Task: estimate the PBEsol+D3 result for a two-dimensional crystal of In3Se2S [Cm] (1 layer).
Answer: CBM effective mass 0.20 mₑ

Task: estimate the LDA result for the (100) facet of MoVTi2N2 [Imm2] (6.0 Å film).
Answer: mean density of states in a window of roughly ±0.2 eV centred on EF 1.047 states/eV per atom

Q: What does PBE+D3(BJ) give for a two-dimensional crystal of TaNI [P3m1] (1 layer)?
A: The average nearest-neighbor distance is 2.362 angstrom, the thickness between the outermost atoms is 8.440 angstrom and the unit-cell edge length a is 3.335 angstrom.

Task: estimate the PBEsol result for the (010) surface of Sc2Sb2SeTe5 [Cm] (8.0 Å film).
Answer: surface energy γ 0.56 J/m^2

Task: estimate the HSE06@PBE result for a neutral Mo-on-W antisite (next to 3 Se and 3 Te) in MoWSe3Te [P3m1] (36-atom cell).
Answer: calculated largest Eg near the Fermi energy 1.002 eV and calculated electronic gap between occupied and empty levels 1.002 eV

Q: What does PBE give for the (100) facet of Zr3ScSi4 [Imm2] (3.8 Å film)?
A: The average nearest-neighbor distance is 2.582 angstrom, the separation of the film's two opposite outermost atomic planes is 2.622 angstrom and the shortest interatomic distance is 2.427 angstrom.

Q: What does LDA give for the (001) facet of B20 nickel monosilicide [P2_13] (8.9 Å film)?
A: The vacuum work function is 4.96 eV.
When NiSi (Pnma) is measured, the work function is 4.82 eV.

Task: estimate the PBE result for the (110) surface of chalcopyrite CdGeP2 [I-42d] (4.0 Å film) (remark: doubtful: it includes the strain energy of another functional's geometry).
Answer: surface energy γ 0.47 J/m^2

Q: What does PW91 give for silver indium ditelluride chalcopyrite (remark: doubtful: the gap is so narrow that the bands may be crossed or inverted)?
A: The calculated E_gap is 0.13 eV.
In the lab, it shows a band gap of 0.99 eV (300 K, indirect, absorption).

Task: estimate the PBEsol result for the (110) facet of AlCu2Co2 [Imm2] (8.3 Å film).
Answer: average nearest-neighbor distance 2.423 angstrom, separation of the film's two opposite outermost atomic planes 6.657 angstrom and shortest interatomic distance 2.342 angstrom

Task: estimate the r²SCAN result for the (11-20) facet of AlGaSb2 [R3m] (6.6 Å film).
Answer: electron affinity χ 4.70 eV

Q: What does HSE06@PBE give for Al4GaInN6 [Cm]?
A: The calculated E_gap is 3.36 eV.

Q: What does PBE give for NiCoSi4 [P4/mmm] (remark: doubtful: it includes the strain energy of another functional's geometry)?
A: The formation energy is -0.44 eV/atom.

Task: estimate the PET-MAD-S 1.6 (machine-learned potential) result for the neutral Zr vacancy (next to 5 C and 1 N) in Zr2CN [P4/mmm] (48-atom cell, from the pure elements).
Answer: E_f 7.27 eV

Task: estimate the PW91 result for the (100) facet of Si3C2Ge [C2] (10.2 Å film).
Answer: ionization potential 4.86 eV

Task: estimate the PBEsol result for substitutional Al in Ge (germanium) [P-3m1] (1 in 36).
Answer: calculated electronic gap between occupied and empty levels 0.000 eV

Task: estimate the PBE0@PBE result for the (11-20) surface of CdZrCSe [P3m1] (6.0 Å film).
Answer: calculated E_gap 2.43 eV

Q: What does PBEsol give for the (100) facet of SnNiCu2 [Pmn2_1] (4.3 Å film)?
A: The calculated E_gap is 0.00 eV.

Q: What does PBE give for the (010) facet of V2Nb2CN3 [Cm] (7.6 Å film)?
A: The surface energy γ is 2.24 J/m^2.

Q: What does PBE give for the (10-10) facet of Al2ScGa3N6 [P31m] (4.9 Å film)?
A: The calculated E_gap is 1.65 eV.

Q: What does PET-OMat-S (machine-learned potential) give for GaAlIn4N6 [Cm]?
A: The formation energy is -0.26 eV/atom.

Task: estimate the r²SCAN result for a film, in (010) orientation, of NiPtSi2 (about 12 Å thick (on the ordered crystal's own axes), with Ir for the outermost Pt).
Answer: mean density of states in a window of roughly ±0.2 eV centred on EF 0.343 states/eV per atom

Task: estimate the PBEsol result for the neutral Cu interstitial in Ge2BiSb3Te8 [Pm] (28-atom cell).
Answer: greatest distance moved by any host atom 0.376 angstrom

Task: estimate the PET-MAD-S 1.6 (machine-learned potential) result for MoNbAs2 [P2_1/m].
Answer: formation energy -0.50 eV/atom